Calculated properties

Task: estimate the DFT (PBEsol) result for an atomically thin sheet of ScGe2SbS5 (isotropic in-plane strain of -2%).
Answer: calculated band gap Eg 0.71 eV